Calculated properties

compound; space group; system; method; remark; surface energy γ [J m⁻²]
GaAl4P2As3(11-20) slab; R3m, no. 160; 7.9 Å thick film; r²SCAN+SOC; -; 0.87
B2NP(1 0 0) slab; P-4m2, no. 115; 4.3 Å thick film; DFT (r2SCAN); -; 1.80
PdZn3; I4/mmm; (100) surface, 5.5 Å film; r²SCAN+SOC; doubtful: it includes the strain energy of another functional's geometry; 1.42
Pt7Ag2(0001) slab; P-31m, no. 162; 13.8 Å thick film; rev-vdW-DF2; doubtful: it includes the strain energy of another functional's geometry; 1.72
TiPdZn2(1 1 0) slab; F-43m, no. 216; 10.8 Å thick film; optB88-vdW; doubtful: it includes the strain energy of another functional's geometry; 1.60
cesium strontium bromide(10-11) slab; R-3, no. 148; 13.4 Å thick film; BLYP; doubtful: it includes the strain energy of another functional's geometry; 0.15
FeCoPt4Ni4; P4mm; (110) surface, 5.6 Å film; HISS; doubtful: it includes the strain energy of another functional's geometry; 1.79
CaAg2Ga2; P4/nmm; (100) surface, 4.3 Å film; SevenNet-0 (machine-learned potential); -; 0.67
Mg4ZnSe5; I-4m2; (100) surface, 8.3 Å film; DFT-PBEsol; -; 0.47
Y2Cu2Ga(0 1 0) slab; C2/c, no. 15; 10.8 Å thick film; PET-MAD-S 1.6 (machine-learned potential); -; 1.32
BaIr2B2(1 0 1) slab; I4/mmm, no. 139; 7.4 Å thick film; DFT-PBEsol; -; 1.61
WMo2Ge6(0 1 0) slab; Fmmm, no. 69; 8.2 Å thick film; DFT (r2SCAN); -; 1.54